Calculated properties

Crystal, System, Method, Remark, QCC C_Q for Zn-67 [MHz]
"amorphous mixed oxide of indium, gallium and zinc in the atomic proportions 1:3:6", "Zn atom (bonded to 4 O; 3.63 Å from the defect) at an O vacancy holding one H (charge +1; as H on metal; the missing O was bonded to 4 Zn; nearest metals Zn at 2.0 Å, Zn at 2.0 Å, Zn at 2.9 Å, Zn at 2.9 Å and Zn at 3.3 Å)", LAK on r²SCAN geometries, such values missed their lab check; a learned potential made the glass, -24.6
amorphous In-Zn oxide (In:Zn = 2:1), "Zn atom (bonded to 4 O; 3.10 Å from the defect) at two interstitial H from a split H2 (charge 0; as one H on metal and a hydroxyl; the metals nearest to either H are Zn at 1.7 Å, In at 2.1 Å, In at 2.6 Å, In at 2.8 Å and In at 2.9 Å)", LAK on r²SCAN geometries, "such values missed their lab check; a learned potential made the glass; the sign means little, as η is near 1", -16.8